First-principles data

We ran HSE06 on P on Si's site next to a vacancy of Si in 4H-SiC in P63mc (4H polytype, charge -2, spin 1/2, on the hexagonal site of Si and the quasi-cubic site of Si, about C1 symmetry, nucleus: C with 3 Si at 1.83 Å, with the most spin) and found that its isotropic ¹³C hyperfine coupling constant is 116 MHz, its anisotropic ¹³C HFC A_aniso (A∥ = A_iso + 2A_aniso) is 57.3 MHz, its net spin within the atom's Voronoi cell is 0.657 electrons, its s-orbital spin population in the atom's PAW sphere is 0.027 electrons and its p-orbital spin population in the atom's PAW sphere is 0.326 electrons.